With HSE06 ΔSCF on r2SCAN+rVV10 geometries, we obtain for an As atom (bonded to 3 H, and to Zr of the surface) of intact adsorbed AsH3 on clean m-ZrO2(-111) (coverage 0.75 per nm²) (remark: not checked against measurements) a core-level As 3d5/2 binding-energy shift (relative to As bonded to 3 H in gaseous AsH3) of -0.48 eV.

Calculations on an As atom (bonded to 3 H, and to Pt of the surface) of intact adsorbed AsH3 on Pt(111) (clean surface) (coverage 0.94 per nm²) with RPBE ΔSCF on r2SCAN+rVV10 geometries (remark: not checked against measurements; at best metastable, as a reacted form is lower) yield a core-level As 3d5/2 binding-energy shift (relative to As bonded to 3 H in gaseous AsH3, after adding the adsorbate-free surface's work function) of -0.80 eV.

With PBEsol ΔSCF on r2SCAN+rVV10 geometries, we obtain for a surface As atom (bonded to 3 Ga, and to Al of the adsorbate; 0.2 Å below the adsorbate-free surface's top heavy atom) beside intact adsorbed AlMe2Cl on clean (110)-oriented GaAs surface (coverage 0.74 per nm²) (remark: its lab check passed, but had no case like this) a core-level As 3d5/2 binding-energy shift (relative to the substrate's own line) of 0.16 eV.